## BPSG dielectric containing three boron and two phosphorus atoms per 14 silicon atoms (represented by Si28B6P4O75), reaction P-O + CH3OH → P-OCH3 + H-O of one molecule with one P-O bond, a single P–O bond of 1.58 Å picked for a low-lying TS, where the attacked P has 4 O neighbours and the leaving O has 1 P and 1 Si, inclined at 137° to the bond, at the TS
r²SCAN+rVV10 results
remark: the glass is a bond-switching model; other bonds change too; the highest of 2 saddles; the H passes by way of another atom; a higher saddle may lie on the way
distance of the departing oxygen atom from the attacked phosphorus atom: 2.26 angstrom
distance between the attacked P and the O of the molecule: 1.59 angstrom
distance between the attacking molecule's oxygen and the transferring hydrogen: 3.25 angstrom
distance d(O–H) between the leaving and transferred atoms: 1.74 angstrom

## P-doped silica glass (PSG, atomic P/Si = 1/8, Si32P4O74 supercell), reaction P-O + CH3OH → P-OCH3 + H-O of one molecule with one P-O bond, in the reactant complex for cleavage of one typical P–O bond (length 1.58 Å, P–O–P angle 132°, P center bound to 4 O, departing O to 2 P)
r²SCAN+rVV10 results
remark: the glass is a bond-switching model
distance of the departing oxygen atom from the attacked phosphorus atom: 1.58 angstrom
distance between the attacked P and the O of the molecule: 3.62 angstrom
distance between the attacking molecule's oxygen and the transferring hydrogen: 0.98 angstrom
distance d(O–H) between the leaving and transferred atoms: 3.43 angstrom